With LAK on r2SCAN geometries, we obtain for an O atom (bonded to 3 Ga; 3.90 Å from the defect) at interstitial H (charge -1; as a hydroxyl; nearest metals Ga at 2.4 Å, Ga at 2.4 Å, Ga at 2.8 Å, Ga at 3.2 Å and Ga at 3.4 Å) in amorphous-phase Ga2O3 (remark: such values missed their lab check; a learned potential made the glass; metals trap two of the electrons, and in HSE06 such forms are almost never as stable as charge +1; includes a lasting rearrangement of the glass) a quadrupole coupling C_Q of ¹⁷O of 4.73 MHz.

Calculations on a pseudomorphic Ru overlayer on Cu(100) with r2SCAN+rVV10 yield a biaxial misfit strain (positive if stretched) (against fcc (100) at the same volume per atom) of -5.5 %.

With r2SCAN+rVV10, we obtain for 4-atom Co cluster on the clean buckled-dimer Si(100)-p(2×2) surface (lowest-lying isomer found, unreacted with the support) (remark: this method missed its lab check; an atom lies within the surface; rests on an intact structure that is metastable against reacting with the surface; its magnetic state differs between methods; the flat form isn't level) a binding energy per atom against isolated adatoms (positive if bound) of 0.34 eV, an energy to detach one atom as an isolated adatom of 1.21 eV, a binding energy per atom against free atoms (positive if bound) of 4.19 eV and an energy to split into adsorbed clusters of 2 and 2 atoms of 1.39 eV.

With RPBE, we obtain for atomic Cl adsorbed on Pt(111), with a quarter layer of O in fcc hollows (2×2) (0.94/nm² coverage) (remark: not checked against measurements) an adsorption energy (negative if bound) of -2.06 eV and an adsorption energy (against half a free Cl2 molecule) of -0.77 eV.

Calculations on AlF* + H* → Al* + HF* on the Al-terminated Al3Ta(110) surface with optB88-vdW//rev-vdW-DF2 (remark: this method puts whole depositions too far uphill) yield a reaction energy (each species adsorbed separately) of 1.20 eV.

Calculations on (La,Ce):HfO2, tetragonal P42/nmc, 6.25% La plus 3.12% Ce cation-site substitution with compensating vacancies on 1.56% of O sites (zero stress, one Hf29La2CeO63 special quasirandom structure (SQS)) with LDA (remark: not checked against measurements; the tetragonal cell is distorted, and is tetragonal only on average) yield a mean optical permittivity of 5.28.

With ωB97M(2)//PBE0-D3(BJ), we obtain for the gas-phase reaction V(OEt)4 + H2O → V(OH)(OEt)3 + EtOH (remark: not checked against measurements) a reaction enthalpy at 298 K of 17.4 kJ/mol.

With RPBE//rev-vdW-DF2, we obtain for the reaction CHCHCHCCH* → CHCHCH* + CHC* on Si-terminated TaSi2(10-12) an activation barrier from the adsorbed reactant of 1.34 eV.

Calculations on Pd5AlI2 (space group I4/mmm) (structure optimized with r2SCAN) with HSE06 (remark: without dispersion, so weakly bound layers or chains may lie too far apart) yield a mean Fermi velocity of 5.42 ×10⁵ m/s.

Calculations on Fe on C's site in C (space group Fd-3m) with DD-RSH-CAM (remark: less sure for a partly filled d or f shell; this method missed its lab check) yield a transition level above valence band (+1/0) of 0.73 eV, a transition level below conduction band (+1/0) of 4.82 eV, a transition level above valence band (0/-1) of 3.95 eV and a transition level below conduction band (0/-1) of 1.61 eV.

Calculations on the gas-phase dissociative ionization e⁻ + MoO2(OiPr) → MoO2 + OiPr⁺ (rearranged) + 2 e⁻ with r2SCAN-D4//ωB97X-D3(BJ) (remark: not checked against measurements) yield a thermochemical threshold energy at 0 K of 10.18 eV.

With r2SCAN, we obtain for Ni-for-Ti substitution at the (011) twin interface in TiSi2 with the C54 structure (solute coverage of one atom per 1.13 nm², a < b < c setting) (remark: not checked against measurements) a Rice-Wang change in the work of separation per solute atom (negative if embrittling) (solute at its most stable site on either fracture surface) of -1.65 eV, a change in the work of separation per area (solute at its most stable site on either fracture surface) of -0.23 J/m² and a free-surface segregation energy from a substitutional site in bulk TiSi2 (negative if bound) (solute at its most stable site on either fracture surface) of -1.75 eV.

Calculations on TaCoB2 (space group Pnma) (r2SCAN structure, axes b < a < c) with LAK yield a mean Fermi velocity of 2.38 ×10⁵ m/s.

With r2SCAN (VASP), we obtain for C on As's site at the coherent twin boundary on (111) in GaAs (space group F-43m) (a rotation twin, charge -1) (remark: not checked against measurements; uncertain by about 0.005 eV from the potential step across the fault) a segregation energy (on the site nearest the fault plane, negative if bound, from the side of the polar fault on which the guest's energy is lower) of 0.047 eV and a segregation energy (on the lowest site near the fault, negative if bound, from the side of the polar fault on which the guest's energy is lower) of 0.003 eV.

Calculations on the SiH4 adsorbate on Ru(10-11) with rev-vdW-DF2 (remark: some starts fell apart, so it may be short-lived) yield a zero-point energy change on adsorption of -0.05 eV, a net Bader charge on the adsorbate of 0.03 e, a work function change on adsorption (one adsorbate per 0.93 nm²) of -0.05 eV and a highest harmonic wavenumber of the adsorbate of 2116 cm-1.

With r2SCAN+rVV10, we obtain for F-containing a-Al2O3 after O → 2 F exchange at 1.8 O/nm² (rearranged structure) (cell area 1.11 nm²) (remark: a rebuilt layer, which a real surface needn't reach; from a provisional projection; one patch of a glass that a learned potential made) a mean ICOHP of the intact back bonds to F, O before the modification (surface Al bonded to 1 F of the added atoms) of -5.40 eV and a mean ICOHP of the intact back bonds to F, O after the modification (surface Al bonded to 1 F of the added atoms) of -5.45 eV.

With HSE06 on r2SCAN geometries, we obtain for a Ga atom (neighbours O at 1.86, 1.87 and 1.87 Å; nearest metal In at 3.04 Å; 1.59 Å from the defect) with the most spin in its sphere at an O vacancy (charge +1; the missing O was bonded to 2 Ga and 1 Zn; nearest metals Ga at 1.6 Å, Zn at 2.2 Å, Ga at 2.7 Å, Zn at 2.9 Å and Ga at 3.4 Å) in amorphous indium gallium zinc oxide with an atomic ratio of In:Ga:Zn = 2:1:2 (remark: not checked against measurements; a learned potential made the glass; this method's Ga and In couplings were 30 to 70% too small in two measured radicals; the isotropic part lacks core polarization; this form is never the stable one in HSE06) an isotropic ⁶⁹Ga hyperfine coupling of 2395 MHz, a principal ⁶⁹Ga hyperfine value (smallest in size) of 2318 MHz, a principal ⁶⁹Ga hyperfine value (middle in size) of 2319 MHz and a principal ⁶⁹Ga hyperfine value (largest in size) of 2548 MHz.

With r2SCAN + Boltzmann transport with electron-phonon scattering, we obtain for Na (sodium) (space group P6_3/mmc) a phonon-limited resistivity at 295 K (along a) of 2.78 μΩ cm, a phonon-limited resistivity at 295 K (along c) of 2.77 μΩ cm, a phonon-limited resistivity at 295 K (from the conductivity's mean over directions) of 2.78 μΩ cm and an electron mean free path at 295 K, as ρλ over the phonon-limited resistivity of 51.5 nm.

With HSE06-D3(BJ)//r2SCAN+rVV10, we obtain for the ligand transfer F* + SiHCl(CH3)2 → Cl* + SiHF(CH3)2, which hands Cl to a top Zr atom (originally bonded to 6 F) on β-ZrF4(-111) slab (cell area 1.80 nm²) (remark: r2SCAN+rVV10 missed its lab check on barriers; the barrier may be largely the molecule's release from another site) an activation barrier (from the adsorbed state) of 1.02 eV, a transition-state energy (relative to the separated reactants) of 0.35 eV, a reverse barrier (from the adsorbed products) of 0.86 eV and an overall barrier (largest rise from any state to a later one, desorption included) of 1.02 eV.

With B3LYP-D4/C-PCM, we obtain for the second transition state in the aqueous cleavage of the Si-O bond of SiH(OSiH3)2-OSiH3 (a cluster model of hydrogen silsesquioxane) by water (helped by H3PO4) (3 further explicit waters, etchant at 1 mol/L, associative path; at this point: Si-O breaks and 2 H transfers) a Si-O distance (bond to the leaving group) of 1.835 Å and a magnitude of the imaginary frequency of 456 cm-1.

With ωB97M-V/SMD//B3LYP-D4, we obtain for the intermediate in the aqueous cleavage of the Si-C bond of Si(OH)3-CH2SiH3 (a cluster model of SiC or SiCO) by OH⁻ with N(CH3)4⁺ (3 further explicit waters, etchant at 1 mol/L, its parts already together, associative path; at this point: adduct) a Si-C Wiberg bond order (bond to the leaving group) of 0.72, an intrinsic atomic orbital charge on the central Si of 1.76 e and an intrinsic atomic orbital charge on the leaving C of -1.11 e.

Calculations on an O atom (bonded to 3 Ga at 1.84 to 1.91 Å) in amorphous In-Ga-Zn oxide (In:Ga:Zn = 1:3:2) (defect-free, quenched sample 2) with LAK on r2SCAN geometries (remark: such values missed their lab check; a learned potential made the glass) yield a quadrupole coupling C_Q of ¹⁷O of 4.81 MHz.

With rev-vdW-DF2, we obtain for the band of the symmetric Si-Cl stretch of Cl bonded to Si (mixed with the skeletal bend at Si bonded to C, two Cl and N; one mode per cell) at the reacting site after the step N-H* + Si(nPr)Cl3 → N-Si(nPr)Cl2* + HCl on β-Si3N4(0001) functionalized with NH2 at 6.0/nm² and NH at 6.0/nm² (simulation cell of 1.5 nm²) (remark: not checked against measurements; the product may have lower forms; less sure, as it couples to atoms that were held) an infrared intensity (per cell, field normal to the surface) of 6.9 km/mol.

Calculations on heavily nitrogen-doped 4H-SiC (P6_3mc) with 1.56% silicon-site substitution (7.6×10²⁰ cm⁻³) (periodic array of neutral dopants, site beside 4 C (quasi-cubic), at the undoped r2SCAN lattice, site symmetry m) with r2SCAN (remark: not checked against measurements; another form is close in energy, and other methods may prefer it) yield a mean nearest-neighbor distance of N of 1.801 Å, a shortest nearest-neighbor distance of N of 1.595 Å, a longest nearest-neighbor distance of N of 2.414 Å, a displacement of N from the lattice site of 0.31 Å, a magnetic moment per dopant of 1 μB and a mean nearest-neighbor distance of the replaced atom in the undoped host of 1.885 Å.